Calculated properties

We ran r²SCAN on SrLa₃Co (space group Cmmm) and found that its ε′(633 nm) is -2.7 and its imaginary part of the dielectric function at 633 nm is 18.
When La₄PTe₃ (space group Cmmm) is calculated with r2SCAN+rVV10, the ε′(633 nm) is 3.3 and the imaginary part of the dielectric function at 633 nm is 2.2.
We ran r2SCAN+rVV10 on RbYCuSe3 (space group P21/m) and found that its ε′(633 nm) is 4.1 and its imaginary part of the dielectric function at 633 nm is 1.7.
We ran r²SCAN on Au₃GeBi₂ (space group Imm2) and found that its ε′(633 nm) is -18 and its imaginary part of the dielectric function at 633 nm is 27.
When Ti₈Pt₃Ag (space group P4/mmm) is calculated with r²SCAN, the ε′(633 nm) is -4.8 and the imaginary part of the dielectric function at 633 nm is 32.
When CrNi₇ (space group P4/mmm) is calculated with r²SCAN, the ε′(633 nm) is -17 and the imaginary part of the dielectric function at 633 nm is 33.
When SnTe2 (space group P63mc) is calculated with r2SCAN+rVV10, the ε′(633 nm) is -0.02 and the imaginary part of the dielectric function at 633 nm is 11.
We ran r²SCAN on Ca₃LaPd₈ (space group R3m) and found that its ε′(633 nm) is -6.6 and its imaginary part of the dielectric function at 633 nm is 19.